DFT results

1. unimolecular gas-phase decomposition of the rearranged MnO3 monocation to MnO2⁺ + O: ωB97M-V//ωB97X-D3(BJ) (remark: not checked against measurements; unsure, as CCSD(T) disagrees; the double hybrid and the other functionals disagree; spin-contaminated; a ground state's spin is unsure) dissociation energy at 0 K 3.61 eV
2. anion dissociation (SnCl3(O2CH)⁻ → SnCl2(O2CH) + Cl⁻, gas phase): ωB97M-V//ωB97X-D3(BJ) (remark: not checked against measurements) dissociation energy at 0 K 2.31 eV